Simulation summary

low-density a-InGaZnO4 model with ρ = 5.53 g·cm⁻³, Zn atom (neighbours O at 1.94, 2.00 and 2.03 Å; nearest metal Zn at 2.74 Å; 2.17 Å from the defect) at an O vacancy holding one H (charge 0; as H on metal; the missing O was bonded to 3 In and 1 Zn; nearest metals In at 1.8 Å, Zn at 2.2 Å, In at 2.5 Å, In at 2.7 Å and In at 2.8 Å); DFT-r2SCAN (remark: a learned potential made the glass; it may ionize in a larger cell; this form is never the stable one in HSE06); net s spin on the atom (in its PAW sphere): 0.055 electrons; net p spin on the atom (in its PAW sphere): 0.053 electrons; net d spin on the atom (in its PAW sphere): 0.013 electrons